Simulation summary

formula & space group & theory & result \\
\hline
rhombohedral Mg2ScUO6 & R3 & r²SCAN+U & net moment 0.1 μB/atom \\
inverse spinel nickel gallium oxide & P4122 & r²SCAN+U shifted to the HSE06 gap & refractive index at 589 nm (across c) 1.97; refractive index at 589 nm (along c) 1.96 \\
orthorhombic Au2GeS3 & Cmc21 & r²SCAN+rVV10 & mean Bader basin volume (Au) 25.0 Å³; mean Bader basin volume (Ge) 13.1 Å³; mean Bader basin volume (S) 25.1 Å³ \\
rhombohedral Ba2BN2Br & R-3m & r²SCAN+rVV10 & hole mass (in the ab plane) 3.6 m_e; hole mass (along c) 14 m_e \\
tetragonal BaIrZn2In & P4/mmm & r2SCAN meta-GGA & unscreened plasma energy of free electrons 3.03 eV; least unscreened plasma energy over polarisations 2.91 eV; lowest plasmon 11.71 eV; sunlight absorbed by an opaque piece 61 %; daylight through a 10 nm film 32 %; width of hyperbolic range 0.03 eV \\
orthorhombic Na4Ra3P4 & Immm & r²SCAN+rVV10 & volume 27 Å³/atom \\
orthorhombic Sr2CaNpN4 & Fmm2 & r2SCAN meta-GGA & electron density of states mass 9.8 m_e; effective density of conduction states at 300 K 7.7e+20 per cm³; distance to the next conduction band of its spin 0.06 eV; hole density of states mass 29 m_e; effective density of valence states at 300 K 3.9e+21 per cm³; distance to the next valence band of its spin 0.04 eV \\
rhombohedral CsTl2InCl6 & R-3 & r²SCAN+rVV10 & field gradient Vzz (Cs) 8.18 ×10²¹ V/m²; field gradient's asymmetry (Cs) 0.00; quadrupole coupling size (Cs) 0.678 MHz; highest NQR line (Cs) 0.145 MHz; field gradient Vzz (Tl) -0.39 ×10²¹ V/m²; field gradient's asymmetry (Tl) 0.00 \\
tetragonal La3MnN5 & I4/mcm & r2SCAN meta-GGA & mean Bader charge (La) 1.90 e; mean Bader charge (Mn) 1.54 e; mean Bader charge (N) -1.45 e \\
TmMgSn & I4/mmm & r2SCAN meta-GGA & interband ε2 (3 eV) 14; interband ε2 (5 eV) 7.9 \\
monoclinic Li4Ni3Fe(PO4)4 & Pm & r²SCAN+U shifted to the HSE06 gap & refractive index at 589 nm (along b) 1.73; refractive index at 589 nm (at 16° from c) 1.75; refractive index at 589 nm (at 16° from a) 1.75 \\
tetragonal Ni5Cu2Sb & I4/mmm & r2SCAN meta-GGA & states at Fermi level with spin-orbit coupling 0.64 per eV per atom \\